Relaxed structures from a DFT study of interstitial F in a stack of amorphous ZrO2 between TiN(001) electrodes with 5.2 more O per nm²

They can include metastable forms and reference structures, such as a clean host or a free molecule. Learned potentials proposed many of the starting structures, and made any amorphous part.

A periodic cell (FN65O116Ti65Zr52), relaxed in r2SCAN:
299
Lattice="10.79 0 0 0 10.79 0 -0.3467 -0.4592 28.3002" pbc="T T T"
Ti 5.037 5.862 0.026
Ti 2.495 7.535 0.037
Ti 6.688 8.288 0.021
N 10.395 0.428 0.092
N 7.929 2.085 0.11
N 1.288 2.954 0.135
N 5.452 3.757 0.148
N 9.609 4.568 0.148
N 2.93 5.467 0.108
N 7.104 6.243 0.138
N 0.452 7.163 0.096
N 8.765 8.735 0.128
N 6.255 10.389 0.105
N 3.768 1.276 0.215
N 4.585 7.903 0.235
Ti 4.185 9.947 0.158
N 2.129 9.541 0.25
N 10.005 2.509 2.144
N 3.353 3.36 2.147
N 0.865 5.02 2.149
N 8.347 0.027 2.153
Ti 10.424 0.42 2.164
N 1.691 0.86 2.181
Ti 3.74 1.298 2.231
N 5.854 1.687 2.164
Ti 7.952 2.107 2.193
Ti 1.267 2.909 2.206
Ti 5.456 3.766 2.222
N 7.521 4.172 2.179
Ti 9.594 4.591 2.186
Ti 2.918 5.413 2.221
N 5.021 5.833 2.179
Ti 7.127 6.239 2.226
N 9.178 6.67 2.159
Ti 0.429 7.119 2.192
N 2.516 7.498 2.177
N 6.691 8.326 2.175
Ti 8.797 8.759 2.175
N 0.037 9.168 2.221
N 4.19 9.988 2.23
Ti 6.295 10.409 2.228
Ti 4.602 7.889 2.251
Ti 2.062 9.596 2.255
Ti 8.339 0.029 4.31
N 10.416 0.446 4.299
N 3.774 1.277 4.34
Ti 5.857 1.694 4.304
N 7.926 2.104 4.302
Ti 9.998 2.515 4.302
N 1.284 2.937 4.318
Ti 3.361 3.358 4.319
N 5.436 3.771 4.328
Ti 7.516 4.176 4.329
N 9.588 4.595 4.307
Ti 0.865 5.02 4.314
N 2.941 5.427 4.32
Ti 5.019 5.847 4.3
N 7.1 6.252 4.333
Ti 9.177 6.67 4.296
N 0.449 7.09 4.322
Ti 2.518 7.505 4.33
Ti 6.691 8.326 4.282
N 8.754 8.742 4.309
Ti 4.199 9.986 4.304
N 6.269 10.405 4.322
Ti 1.695 0.856 4.364
N 4.608 7.914 4.354
Ti 0.03 9.16 4.365
N 2.113 9.578 4.363
N 8.33 0.034 6.43
Ti 10.409 0.459 6.419
N 5.852 1.714 6.447
Ti 7.924 2.105 6.4
N 9.999 2.519 6.437
Ti 1.28 2.939 6.415
Ti 5.421 3.796 6.43
Ti 9.594 4.596 6.434
Ti 2.94 5.448 6.433
N 9.169 6.671 6.433
Ti 0.4 7.069 6.435
N 6.678 8.327 6.428
Ti 8.703 8.724 6.442
Ti 6.229 10.389 6.445
N 1.706 0.859 6.485
Ti 3.797 1.268 6.456
N 3.357 3.356 6.479
N 7.51 4.178 6.464
N 0.868 5.01 6.463
N 5.027 5.848 6.484
Ti 7.12 6.272 6.458
N 2.52 7.51 6.479
Ti 4.658 7.92 6.496
N 0.036 9.159 6.473
Ti 2.171 9.58 6.457
N 4.196 9.986 6.454
N 10.379 0.46 8.438
N 2.91 5.453 8.445
N 8.741 8.779 8.443
N 6.254 10.497 8.433
N 3.816 1.282 8.488
N 7.937 2.098 8.485
N 5.406 3.817 8.52
N 9.607 4.561 8.451
N 7.201 6.193 8.492
N 0.399 7.069 8.547
N 4.585 7.896 8.467
N 1.266 2.92 8.571
Ti -0.044 9.169 8.624
N 2.145 9.591 8.618
Ti 8.295 0.056 8.672
Ti 1.696 0.847 8.656
Ti 3.375 3.334 8.744
Ti 7.552 4.142 8.671
Ti 2.518 7.507 8.711
Ti 5.82 1.765 8.787
Ti 9.989 2.503 8.827
Ti 0.867 5.013 8.755
Ti 4.979 5.844 8.924
Ti 9.17 6.664 9.054
Ti 4.457 9.944 9.113
Ti 6.748 8.119 9.28
O 5.713 9.149 10.449
O 8.129 0.082 10.479
O 1.48 0.834 10.493
O 7.631 3.93 10.514
O 5.764 6.62 10.471
O 2.657 7.704 10.547
O -0.006 9.298 10.454
O 5.914 1.933 10.603
O 3.244 3.03 10.576
O 0.981 4.829 10.582
F 3.98 5.269 10.618
O 8.065 7.747 10.556
O 9.998 2.507 10.658
O 9.36 5.826 10.703
O 3.846 10.513 10.842
Zr 1.995 9.643 11.129
Zr 1.329 2.831 11.341
Zr 7.909 1.968 11.641
Zr 7.383 5.683 11.633
Zr 9.114 9.395 11.862
Zr 3.893 6.681 12.151
Zr 4.629 2.756 12.281
Zr -0.118 5.72 12.279
O 10.22 7.719 12.429
Zr 5.425 9.944 12.353
O 9.21 0.531 12.549
O 6.198 4.093 12.572
O 7.263 9.038 12.556
O 2.563 1.947 12.747
O 3.813 8.645 12.724
O 1.858 6.647 12.848
O 6.172 1.032 12.866
O 1.095 9.946 12.879
O 0.882 4.042 13.016
O 3.709 4.652 13.046
O 6.131 6.623 13.06
O 8.75 5.315 13.162
O 8.382 2.615 13.533
O 4.014 0.011 13.944
O 9.24 9.256 14.134
Zr 2.046 0.622 14.211
Zr 0.41 8.274 14.167
O 4.752 2.755 14.293
O 3.968 6.641 14.294
Zr 2.14 5.216 14.4
Zr 5.407 5.012 14.465
O 0.166 6.161 14.486
Zr 7.382 8.047 14.482
O 5.811 9.244 14.471
Zr 9.116 0.861 14.555
O 0.263 1.457 14.645
Zr 8.425 4.186 14.986
Zr 3.859 8.711 14.971
Zr 5.416 1.022 15.139
O 1.969 9.422 15.148
O 7.172 6.129 15.323
O 7.353 0.765 15.722
O 6.649 3.76 15.782
O 2.421 1.5 16.005
O 9.273 2.579 16.01
O 1.083 4.191 16.029
O 2.161 6.682 15.982
O -0.176 8.114 16.067
O 4.285 4.9 16.243
O 9.736 0.01 16.448
O 9.245 5.302 16.531
O 4.49 10.283 16.487
Zr 0.55 2.329 16.64
O 4.646 7.711 16.591
O 7.376 8.344 16.568
Zr 0.269 6.159 16.721
O 4.836 1.971 16.826
Zr 8.393 1.023 17.631
Zr 5.472 3.673 17.648
Zr 3.422 6.344 17.562
Zr 7.978 6.572 17.591
Zr 0.029 9.432 17.619
O 1.085 0.431 17.819
Zr 5.672 9.047 17.816
Zr 3.279 0.967 17.912
O 9.936 7.399 18.216
O 9.947 2.23 18.445
O 7.219 2.654 18.442
O 1.437 5.926 18.432
O 6.922 -0.137 18.481
O 1.88 2.643 18.511
O 6.556 5.427 18.496
O 1.779 8.74 18.501
O 4.018 4.779 18.726
O 4.439 10.279 19.038
O 9.611 10.345 19.032
O 4.407 7.611 19.062
O 7.127 7.934 19.088
O 4.441 2.232 19.197
O 9.21 5.258 19.198
Zr 0.408 1.215 19.723
O 2.351 0.399 19.957
Zr 2.915 3.666 20.027
Zr 8.2 3.714 19.961
Zr 0.012 6.505 19.953
Zr 3.017 9.039 20.033
Zr 5.931 0.901 20.176
Zr 5.909 6.67 20.408
Zr 8.193 9.346 20.49
O 9.993 8.206 20.746
O 7.994 0.682 20.768
O 6.449 2.737 20.975
O 1.634 7.643 21.018
O 6.203 9.73 20.984
O 1.3 2.563 21.118
O 1.733 5.084 21.104
O 9.534 2.849 21.223
O 7.218 5.094 21.215
O 4.537 5.302 21.34
O 0.202 0.221 21.599
O 10.013 5.564 21.649
O 7.291 7.57 21.599
O 4.37 7.81 21.606
O 3.694 2.927 21.7
O 4.678 0.646 21.835
Zr 2.649 1.091 22.003
O 2.749 9.769 22.002
Zr 2.875 6.347 22.331
Zr 0.479 8.926 22.333
Zr 5.57 3.781 22.422
Zr 0.298 4.029 22.415
Zr 9.045 1.12 22.496
O 8.896 9.726 22.452
Zr 5.006 9.55 22.657
Zr 8.253 6.196 22.752
O 7.728 2.381 23.489
O 9.982 7.628 23.552
O 1.91 7.742 23.581
O 10.397 2.494 23.688
O 6.688 5.106 23.724
O 2.122 1.808 23.845
O 1.462 5.135 23.801
O 3.972 5.694 23.985
O 6.611 9.926 23.973
O 1.054 10.087 24.019
O 4.881 2.873 24.066
O 9.521 4.94 24.055
O 7.516 7.394 24.293
O 3.954 -0.208 24.373
O 9.428 0.279 24.423
O 4.634 8.228 24.401
Zr 8.592 9.178 24.482
Zr 8.627 3.308 24.933
Zr 5.699 6.527 24.921
Zr 0.464 1.046 24.972
Zr 2.462 9.022 25.048
Zr 3.795 1.757 25.163
Zr -0.251 6.427 25.271
Zr 2.72 5.169 25.58
Zr 5.641 9.814 25.783
O 9.963 8.278 26.015
O 1.992 7.101 26.215
O 2.008 1.155 26.334
O 9.816 2.171 26.301
O 7.23 3.646 26.347
O 0.689 4.779 26.325
O 7.751 10.09 26.328
O 5.326 1.017 26.413
O 3.166 3.358 26.362
O 4.62 5.615 26.442
O 8.96 5.921 26.408
O 6.175 7.888 26.484
O 0.831 9.957 26.518
O 3.752 9.416 26.616
Ti -0.244 8.819 27.755
Ti 1.433 0.34 27.965
Ti 7.157 3.698 28.11
Ti 7.972 10.328 28.122
Ti 9.68 2.074 28.162
Ti 0.525 4.55 28.166
Ti 8.827 6.215 28.173
Ti 5.492 1.254 28.286
Ti 2.976 2.902 28.258

A periodic cell (FN65O116Ti65Zr52), relaxed in r2SCAN:
299
Lattice="10.79 0 0 0 10.79 0 -0.3467 -0.4592 28.3002" pbc="T T T"
Ti 5.027 5.842 0.019
Ti 2.491 7.521 0.037
Ti 6.681 8.271 0.028
N 10.385 0.415 0.091
N 7.921 2.069 0.105
N 1.279 2.94 0.131
N 5.44 3.74 0.139
N 9.601 4.555 0.142
N 2.922 5.45 0.104
N 7.096 6.228 0.131
N 0.443 7.146 0.088
N 8.757 8.717 0.131
N 6.248 10.374 0.105
N 3.762 1.257 0.216
N 4.573 7.887 0.231
N 2.122 9.523 0.249
Ti 4.178 9.93 0.159
N 8.336 0.008 2.146
N 9.995 2.491 2.135
N 3.339 3.34 2.135
N 0.854 5.003 2.141
Ti 10.412 0.404 2.155
N 1.678 0.841 2.173
Ti 3.728 1.278 2.227
N 5.842 1.667 2.156
Ti 7.941 2.09 2.185
Ti 1.257 2.892 2.198
Ti 5.439 3.744 2.21
N 7.509 4.152 2.163
Ti 9.586 4.575 2.176
Ti 2.904 5.391 2.213
N 5.008 5.812 2.166
Ti 7.115 6.217 2.218
N 9.166 6.651 2.152
Ti 0.417 7.099 2.182
N 2.502 7.479 2.171
Ti 4.589 7.87 2.246
N 6.679 8.306 2.172
Ti 8.786 8.738 2.176
N 0.025 9.149 2.216
N 4.178 9.968 2.226
Ti 6.283 10.391 2.224
Ti 2.047 9.576 2.254
Ti 8.328 0.008 4.297
N 10.401 0.425 4.296
N 3.753 1.252 4.337
Ti 5.841 1.662 4.288
N 7.913 2.079 4.289
Ti 9.987 2.493 4.289
N 1.267 2.916 4.313
Ti 3.338 3.33 4.312
N 5.42 3.74 4.3
Ti 7.506 4.148 4.309
N 9.572 4.573 4.295
Ti 0.847 4.998 4.306
N 2.923 5.403 4.309
Ti 5.003 5.819 4.291
N 7.085 6.23 4.309
Ti 9.162 6.651 4.289
N 0.433 7.07 4.316
Ti 2.5 7.481 4.325
N 4.592 7.893 4.335
Ti 6.676 8.313 4.275
N 8.738 8.723 4.306
Ti 4.176 9.968 4.298
N 6.253 10.382 4.319
Ti 1.675 0.835 4.354
Ti 0.014 9.145 4.364
N 2.095 9.557 4.361
N 8.312 0.01 6.424
Ti 10.387 0.448 6.431
N 5.83 1.669 6.436
Ti 7.91 2.064 6.385
N 9.981 2.501 6.419
Ti 1.262 2.912 6.411
Ti 5.399 3.729 6.383
N 7.492 4.14 6.428
Ti 9.58 4.574 6.421
Ti 2.916 5.417 6.405
N 5.001 5.806 6.418
Ti 7.101 6.233 6.41
N 9.14 6.651 6.429
Ti 0.381 7.05 6.443
Ti 4.636 7.912 6.445
N 6.664 8.304 6.445
Ti 8.687 8.715 6.427
N 4.173 9.962 6.444
Ti 6.214 10.376 6.445
N 1.684 0.835 6.483
Ti 3.769 1.225 6.452
N 3.333 3.324 6.465
N 0.851 4.99 6.46
N 2.51 7.482 6.475
N 0.014 9.142 6.478
Ti 2.142 9.557 6.452
N 10.353 0.471 8.422
N 5.397 3.733 8.447
N 9.567 4.561 8.433
N 7.077 6.134 8.426
N 4.625 7.859 8.418
N 3.78 1.246 8.51
N 7.911 2.071 8.457
N 2.928 5.414 8.481
N 0.381 7.067 8.512
N 8.707 8.758 8.46
N 6.232 10.44 8.46
N 1.253 2.906 8.573
Ti 7.518 4.091 8.605
Ti -0.089 9.144 8.606
Ti 1.681 0.839 8.712
Ti 3.349 3.341 8.714
Ti 0.819 5.037 8.744
Ti 5.013 5.753 8.732
Ti 2.589 7.453 8.679
N 2.11 9.545 8.662
Ti 8.275 0.077 8.757
Ti 5.776 1.721 8.79
Ti 9.982 2.505 8.84
Ti 9.018 6.664 9.019
Ti 6.667 8.275 9.019
Ti 4.354 9.912 9.167
O 7.631 7.49 10.38
O 5.634 9.021 10.428
O 10.611 9.513 10.422
O 8.105 0.168 10.543
O 1.493 0.821 10.515
O 7.622 3.902 10.45
O 5.103 5.781 10.505
O 2.905 7.655 10.488
O 5.829 1.94 10.598
O 10.044 2.568 10.635
O 3.263 3.256 10.571
O 0.957 4.856 10.555
O 9.359 5.978 10.659
O 3.755 10.408 10.868
Zr 1.866 9.444 11.089
Zr 1.328 2.87 11.32
F 0.645 7.522 11.263
Zr 7.348 5.642 11.569
Zr 7.789 2.1 11.754
Zr 9.252 9.66 12.032
Zr 3.96 6.661 12.121
Zr -0.112 5.814 12.244
Zr 4.585 2.762 12.266
Zr 5.457 9.883 12.33
O 6.252 4.005 12.545
O 7.381 9.116 12.467
O 9.286 0.794 12.559
O 2.595 1.947 12.712
O 5.957 6.656 12.691
O 6.167 1.026 12.847
O 3.815 8.62 12.751
O 0.934 9.842 12.847
O 3.717 4.676 12.933
O 8.846 5.032 12.897
O 0.947 4.098 12.958
O 9.663 7.692 12.999
O 1.846 6.738 13.118
O 8.198 2.633 13.69
O 4.071 0.007 13.938
Zr 2.071 0.582 14.186
Zr 0.527 8.142 14.198
O 4.788 2.816 14.299
O 4.068 6.612 14.314
O 9.169 9.667 14.273
Zr 5.457 5.031 14.404
Zr 2.157 5.154 14.422
Zr 7.655 8.164 14.416
O 5.91 9.175 14.389
O 0.088 5.976 14.546
Zr 9.141 0.985 14.614
O 0.336 1.5 14.622
O 7.305 6.125 14.705
Zr 8.523 4.33 14.901
Zr 3.955 8.701 14.932
Zr 5.456 1.062 15.124
O 2.034 9.417 15.101
O 7.372 0.835 15.818
O 6.717 3.986 15.845
O 2.491 1.455 15.961
O 9.363 2.709 16.012
O 2.134 6.693 15.955
O -0.167 8.108 16.045
O 1.138 4.175 16.085
O 4.302 4.924 16.226
O 9.843 0.162 16.515
O 9.152 5.459 16.548
O 4.616 10.297 16.457
Zr 0.582 2.283 16.638
O 4.656 7.728 16.599
O 7.432 8.182 16.556
Zr 0.278 6.109 16.732
O 4.895 2.026 16.825
Zr 3.436 6.357 17.54
Zr 5.547 3.748 17.605
Zr 0.095 9.456 17.6
Zr 8.424 1.07 17.684
O 1.177 0.427 17.819
Zr 8.121 6.629 17.849
Zr 5.73 9.045 17.79
Zr 3.355 0.994 17.901
O 10.039 7.453 18.269
O 1.481 5.92 18.43
O 6.992 -0.145 18.509
O 10.017 2.248 18.475
O 1.958 2.635 18.491
O 7.266 2.689 18.463
O 1.831 8.747 18.497
O 6.637 5.436 18.633
O 4.072 4.812 18.718
O 4.497 10.285 19.018
O 9.702 10.341 19.05
O 4.462 7.622 19.06
O 7.168 8.006 19.149
O 4.486 2.236 19.214
O 9.285 5.302 19.24
Zr 0.469 1.198 19.716
O 2.412 0.405 19.96
Zr 2.964 3.675 19.999
Zr 8.202 3.76 19.995
Zr 0.121 6.537 20.002
Zr 3.073 9.064 20.03
Zr 5.97 0.925 20.186
Zr 5.922 6.693 20.445
Zr 8.243 9.393 20.517
O 8.063 0.735 20.75
O 10.036 8.225 20.785
O 6.48 2.761 20.996
O 1.69 7.669 21.023
O 6.258 9.787 21.028
O 1.327 2.584 21.095
O 1.772 5.11 21.088
O 9.537 2.925 21.272
O 7.262 5.115 21.272
O 4.585 5.332 21.364
O 0.25 0.249 21.611
O 7.318 7.595 21.625
O 4.399 7.845 21.607
O 3.718 2.965 21.703
O 10.079 5.616 21.676
O 4.703 0.676 21.841
Zr 2.679 1.12 22
O 2.776 9.793 22.007
Zr 2.91 6.355 22.34
Zr 0.522 8.958 22.343
Zr 0.326 4.044 22.408
Zr 9.075 1.165 22.513
Zr 5.603 3.8 22.45
O 8.921 9.771 22.466
Zr 5.032 9.578 22.671
Zr 8.297 6.231 22.774
O 7.749 2.398 23.509
O 10.011 7.664 23.576
O 1.944 7.758 23.577
O 10.424 2.517 23.698
O 2.144 1.819 23.848
O 1.509 5.144 23.789
O 6.74 5.106 23.767
O 4.011 5.695 23.984
O 6.631 9.946 23.987
O 1.074 10.104 24.035
O 4.908 2.876 24.076
O 9.563 4.963 24.056
O 7.541 7.415 24.311
O 3.97 -0.204 24.381
O 9.454 0.301 24.437
O 4.664 8.234 24.401
Zr 8.612 9.203 24.492
Zr 8.635 3.353 24.945
Zr 5.726 6.532 24.931
Zr 0.481 1.069 24.982
Zr 2.476 9.03 25.053
Zr 3.813 1.759 25.165
Zr -0.237 6.442 25.293
Zr 2.732 5.174 25.569
Zr 5.654 9.809 25.792
O 9.959 8.282 26.038
O 1.982 7.097 26.207
O 2.026 1.162 26.348
O 9.817 2.188 26.3
O 7.223 3.637 26.35
O 0.696 4.772 26.316
O 7.758 10.085 26.336
O 5.33 1.01 26.417
O 3.171 3.364 26.351
O 4.622 5.617 26.44
O 8.959 5.903 26.399
O 6.18 7.882 26.493
O 0.837 9.961 26.525
O 3.761 9.406 26.617
Ti -0.247 8.812 27.768
Ti 1.429 0.328 27.971
Ti 7.146 3.683 28.112
Ti 7.966 10.313 28.134
Ti 9.669 2.064 28.157
Ti 2.962 2.878 28.235
Ti 0.519 4.536 28.155
Ti 8.817 6.2 28.169
Ti 5.485 1.238 28.29

A periodic cell (FN65O116Ti65Zr52), relaxed in r2SCAN:
299
Lattice="10.79 0 0 0 10.79 0 -0.3467 -0.4592 28.3002" pbc="T T T"
Ti 5.025 5.86 0.027
Ti 2.488 7.535 0.034
Ti 6.678 8.286 0.032
N 10.381 0.429 0.09
N 7.916 2.084 0.104
N 1.277 2.953 0.12
N 5.439 3.757 0.145
N 9.597 4.569 0.138
N 2.922 5.47 0.104
N 7.092 6.243 0.137
N 0.439 7.164 0.085
N 8.752 8.734 0.132
N 6.244 10.389 0.106
N 3.757 1.274 0.212
N 4.572 7.902 0.237
N 2.12 9.538 0.249
Ti 4.175 9.947 0.161
N 8.334 0.026 2.149
N 9.992 2.508 2.127
N 3.337 3.358 2.138
N 0.851 5.019 2.133
Ti 10.411 0.42 2.153
N 1.677 0.857 2.171
Ti 3.724 1.293 2.227
N 5.84 1.684 2.159
Ti 7.94 2.104 2.185
Ti 1.251 2.909 2.188
Ti 5.444 3.763 2.216
N 7.506 4.169 2.167
Ti 9.58 4.591 2.174
Ti 2.902 5.414 2.218
N 5.008 5.83 2.175
Ti 7.113 6.238 2.228
N 9.163 6.668 2.153
Ti 0.414 7.116 2.184
N 2.501 7.496 2.172
N 6.677 8.324 2.176
Ti 8.782 8.757 2.179
N 0.023 9.167 2.214
N 4.176 9.986 2.226
Ti 6.281 10.407 2.229
Ti 4.588 7.888 2.252
Ti 2.048 9.591 2.251
Ti 8.331 0.031 4.305
N 10.399 0.445 4.296
N 3.756 1.272 4.332
Ti 5.844 1.686 4.295
N 7.913 2.1 4.296
Ti 9.985 2.516 4.273
N 1.266 2.938 4.3
Ti 3.337 3.35 4.302
N 5.418 3.76 4.309
Ti 7.503 4.167 4.315
N 9.572 4.593 4.293
Ti 0.848 5.017 4.283
N 2.919 5.423 4.318
Ti 4.998 5.834 4.303
N 7.083 6.249 4.32
Ti 9.163 6.67 4.29
N 0.433 7.087 4.315
Ti 2.495 7.501 4.327
N 4.592 7.911 4.341
Ti 6.68 8.331 4.282
N 8.739 8.742 4.309
Ti 4.18 9.988 4.297
N 6.255 10.402 4.322
Ti 1.671 0.851 4.355
Ti 0.013 9.163 4.359
N 2.096 9.575 4.354
N 8.318 0.036 6.438
Ti 10.387 0.48 6.437
Ti 3.775 1.252 6.439
N 5.835 1.693 6.445
Ti 7.927 2.097 6.404
N 9.982 2.522 6.394
Ti 1.252 2.94 6.42
Ti 5.394 3.75 6.394
N 7.486 4.165 6.437
Ti 9.582 4.581 6.428
Ti 2.904 5.432 6.417
N 4.997 5.826 6.439
Ti 7.099 6.258 6.417
N 9.137 6.673 6.435
Ti 0.379 7.064 6.441
Ti 4.635 7.93 6.447
Ti 8.696 8.74 6.43
Ti 2.153 9.565 6.447
N 4.178 9.982 6.439
Ti 6.213 10.394 6.442
N 1.687 0.847 6.467
N 3.335 3.346 6.456
N 0.849 5.013 6.481
N 2.51 7.499 6.483
N 6.668 8.325 6.454
N 0.021 9.163 6.47
N 10.37 0.489 8.448
N 1.286 2.878 8.431
N 9.53 4.581 8.393
N 4.615 7.881 8.429
N 3.782 1.281 8.506
N 7.937 2.101 8.483
N 5.385 3.753 8.467
N 2.9 5.428 8.505
N 7.073 6.187 8.476
N 0.37 7.096 8.478
N 8.739 8.787 8.45
N 6.225 10.445 8.456
Ti 1.675 0.843 8.597
Ti 7.504 4.111 8.614
Ti -0.045 9.137 8.632
N 2.136 9.589 8.601
Ti 8.319 0.103 8.7
Ti 4.988 5.784 8.725
Ti 2.571 7.517 8.701
Ti 5.768 1.743 8.787
Ti 3.324 3.331 8.755
Ti 0.841 5.094 8.854
Ti 9.032 6.695 8.987
Ti 6.697 8.306 9.036
Ti 10.05 2.666 9.069
Ti 4.399 9.914 9.152
O 0.319 4.032 10.321
O 7.75 7.609 10.427
O 5.627 8.99 10.442
O 8.065 0 10.495
O 1.482 0.811 10.491
O 7.632 3.921 10.46
O 5.068 5.817 10.515
O 2.866 7.868 10.516
O 0.001 9.25 10.474
O 5.857 1.949 10.605
O 3.12 3.23 10.616
F 1.315 6.03 10.624
O 9.376 5.966 10.609
O 9.777 2.175 10.818
O 3.875 10.54 10.884
Zr 1.997 9.662 11.149
Zr 1.264 2.639 11.494
Zr 7.308 5.652 11.544
Zr 7.85 1.968 11.686
Zr 9.109 9.416 11.88
Zr 3.897 6.683 12.099
Zr -0.134 5.732 12.198
Zr 4.601 2.763 12.257
Zr 5.444 9.875 12.35
O 10.104 7.692 12.499
O 9.12 0.483 12.617
O 6.236 4.01 12.576
O 7.297 8.952 12.558
O 5.91 6.605 12.739
O 2.642 1.865 12.781
O 3.821 8.637 12.772
O 6.147 0.974 12.873
O 0.962 4.105 12.943
O 3.692 4.678 12.929
O 8.765 5.164 12.942
O 1.075 9.921 12.9
O 1.807 6.786 12.983
O 8.348 2.591 13.588
O 4.033 -0.033 13.994
Zr 0.436 8.215 14.172
O 9.261 9.278 14.206
Zr 2.068 0.555 14.275
O 4.765 2.779 14.281
O 3.979 6.607 14.299
Zr 5.4 5.009 14.39
Zr 2.13 5.254 14.375
O 0.083 6.083 14.492
Zr 7.495 8.099 14.537
O 5.859 9.217 14.491
Zr 9.135 0.888 14.594
O 0.3 1.496 14.584
O 7.193 6.096 14.83
Zr 8.442 4.249 14.911
Zr 3.893 8.688 14.969
Zr 5.436 1.025 15.125
O 1.988 9.398 15.181
O 7.372 0.758 15.762
O 6.686 3.86 15.8
O 2.439 1.49 16.02
O 9.306 2.635 16.005
O 1.075 4.189 16.03
O 2.139 6.671 15.976
O -0.143 8.088 16.086
O 4.321 4.915 16.248
O 9.809 0.068 16.466
O 9.141 5.428 16.508
O 4.538 10.284 16.512
Zr 0.555 2.321 16.64
O 4.651 7.703 16.602
O 7.404 8.189 16.615
Zr 0.26 6.12 16.721
O 4.868 1.992 16.816
Zr 5.513 3.7 17.619
Zr 3.429 6.334 17.555
Zr 0.087 9.431 17.619
Zr 8.416 1.028 17.66
O 1.135 0.421 17.833
Zr 5.693 9.027 17.822
Zr 3.321 0.97 17.919
Zr 8.106 6.574 17.864
O 10.011 7.422 18.281
O 9.988 2.228 18.445
O 1.459 5.904 18.426
O 6.961 -0.163 18.491
O 1.91 2.644 18.507
O 7.247 2.642 18.45
O 1.819 8.732 18.518
O 6.63 5.377 18.627
O 4.057 4.791 18.733
O 9.655 10.336 19.034
O 4.446 7.605 19.069
O 4.477 10.272 19.056
O 4.466 2.227 19.2
O 9.267 5.271 19.228
O 7.152 7.959 19.166
Zr 0.442 1.207 19.722
O 2.387 0.406 19.965
Zr 2.941 3.665 20.014
Zr 8.174 3.729 19.984
Zr 0.106 6.516 20.004
Zr 3.054 9.049 20.051
Zr 5.954 0.904 20.18
Zr 5.904 6.678 20.469
Zr 8.226 9.37 20.521
O 8.031 0.711 20.754
O 10.017 8.207 20.781
O 6.46 2.751 20.977
O 1.667 7.653 21.035
O 6.24 9.763 21.02
O 1.314 2.573 21.113
O 1.756 5.1 21.091
O 9.53 2.891 21.239
O 7.253 5.101 21.269
O 4.569 5.316 21.385
O 0.219 0.235 21.601
O 7.289 7.582 21.65
O 4.38 7.832 21.615
O 3.712 2.945 21.7
O 10.057 5.593 21.671
O 4.695 0.661 21.84
Zr 2.668 1.109 22.011
O 2.756 9.785 22.012
Zr 0.497 8.946 22.349
Zr 0.313 4.032 22.417
Zr 2.889 6.343 22.358
Zr 9.053 1.15 22.506
Zr 5.601 3.779 22.455
O 8.91 9.752 22.466
Zr 5.024 9.568 22.676
Zr 8.285 6.217 22.782
O 7.723 2.406 23.485
O 9.996 7.649 23.575
O 1.928 7.756 23.587
O 10.398 2.507 23.685
O 2.122 1.823 23.846
O 1.499 5.133 23.787
O 6.721 5.104 23.766
O 3.993 5.702 24
O 6.621 9.943 23.986
O 1.049 10.101 24.032
O 4.886 2.873 24.078
O 9.548 4.953 24.065
O 7.533 7.407 24.32
O 3.954 -0.201 24.375
O 9.425 0.302 24.431
O 4.654 8.236 24.405
Zr 8.601 9.194 24.499
Zr 8.613 3.341 24.942
Zr 5.713 6.534 24.938
Zr 0.458 1.068 24.978
Zr 2.458 9.035 25.059
Zr 3.792 1.758 25.174
Zr -0.252 6.439 25.305
Zr 2.722 5.171 25.586
Zr 5.644 9.816 25.793
O 9.948 8.286 26.035
O 1.983 7.107 26.215
O 2.009 1.147 26.328
O 9.804 2.192 26.293
O 7.211 3.647 26.349
O 0.69 4.784 26.321
O 7.749 10.092 26.335
O 5.322 1.018 26.415
O 3.159 3.36 26.362
O 4.617 5.619 26.449
O 8.945 5.912 26.405
O 6.171 7.891 26.496
O 0.823 9.958 26.526
O 3.752 9.417 26.617
Ti -0.254 8.82 27.771
Ti 1.423 0.34 27.966
Ti 7.142 3.7 28.114
Ti 7.961 10.328 28.132
Ti 9.666 2.078 28.162
Ti 0.515 4.551 28.171
Ti 8.812 6.215 28.176
Ti 5.482 1.252 28.29
Ti 2.967 2.902 28.266
